First-principles data

formula	symmetry	case	theory	calculated band gap [eV]
monoclinic W₂Se₃S	Cm	ε_biax = +1.5% in the (100) plane	HSE06@PBE	1.28